DFT results

clean m-HfO$_{2}$(-111), surface Hf atom (bonded to 6 O, and to Cl of the adsorbate; 1.3 Å below the adsorbate-free surface's top heavy atom; one of 4 alike) beside reacted GeCl4 (split into Cl3Ge (on Hf and O) and Cl (on Hf)), surface coverage 0.76 nm⁻²
functional: PBEsol ΔSCF on r²SCAN+rVV10 geometries
remark: its lab check passed, but had no case like this; its calibration, in a metal, may not carry over; other products may be lower; less sure for a transition metal in a compound
Hf 4f7/2 BE (vs. E$_{vac}$ of the adsorbate-free surface, one-point calibration to experiment): 21.34 eV